DFT results

Crystal & Functional & Remark & ΔE of dissociation at 0 K [eV] \\
\hline
the gas-phase dissociation SiH(vinyl)⁻ → SiH⁻ + C2H3 & ωB97M-V//ωB97X-D3(BJ) & not checked against measurements & 3.42 \\